Q: What does DFT (PBEsol) give for a neutral vacant Mo site (site 3 of 3) in a sheet of Mo3 Nb1 S8 (periodic cell with 36 atoms)?
A: The work function Φ is 5.9 eV.